Computed values

- N4Y3Zr(010) surface [No. 65]: r²SCAN surface formation energy 1.25 J/m^2
- Ag2BaGeS4 [No. 152]: r2SCAN's bands fitted to HSE06's (with spin-orbit coupling) band-gap energy of the bands employed, from HSE06 with spin-orbit coupling (SOC) 2.33 eV
- BaPd3Au2 [P6/mmm]: r²SCAN magnetization M 0.00 μB/atom
- SbSn5Te4 [No. 166]: r2SCAN+rVV10 volume per atom 30.8 Å3/atom
- Ca2Fe7O11 [C2/m]: r2SCAN+U magnetization M 0.00 μB/atom
- CdMg2S3 [No. 36]: r2SCAN+rVV10 lowest optical phonon frequency at Γ 58 1/cm, highest optical phonon frequency for q → 0 including the nonanalytic term 414 1/cm
- C2In2Nb3Zr [No. 156]: isotropic Eliashberg theory in r2SCAN Tc (iso. Eliashberg, r2SCAN, incl. any SOC correction) 0.0 K
- PPdSr [No. 194]: r²SCAN charge-current spin polarization Pj (majority spin positive) 0.00 %, smallest principal value of the plasma frequency tensor 0.86 eV, max. eigenvalue of the ωp tensor 5.85 eV, ρλ figure of merit 16.9 10⁻¹⁶ Ω m², best-axis ρλ product 11.6 10⁻¹⁶ Ω m², ρλ figure of merit along the least favorable axis 161.6 10⁻¹⁶ Ω m²
- orthorhombic Sr2Si [Pnma]: derived from AMSET without the carriers' screening of phonons (r2SCAN's bands fitted to HSE06's, with spin-orbit coupling), and from the phonons' Boltzmann equation (r2SCAN) peak n-type ZT at 900 K with the lattice thermal conductivity scaled from 300 K 0.765
- Hf3N4Y(101) surface [No. 12]: r²SCAN work function Φ 1.84 eV
- C15b Laves phase CaMgNi4: r²SCAN formation enthalpy -0.14 eV atom⁻¹
- Al2GaN3 [No. 8]: G0W0@r2SCAN (with r2SCAN's spin-orbit coupling added) calculated direct bandgap Eg,dir (G0W0 with SOC) 5.22 eV, calculated difference between the direct and fundamental band gaps (G0W0+SOC) 0.00 eV
- Ca5Nb4O15 [No. 165]: HSE calculated minimum vertical gap between the valence and conduction bands 4.76 eV, theoretical density 4.54 g/cm³, formation energy with respect to competing phases 9 meV per atom
- chalcopyrite AlCuS2(110) surface: r2SCAN+rVV10 surface formation energy 0.78 J/m^2
- Al5Mn4Ru [No. 83]: r²SCAN formation enthalpy -0.38 eV atom⁻¹
- Ga3N4Sc(010) surface [No. 8]: r²SCAN valence band maximum below the vacuum level 5.08 eV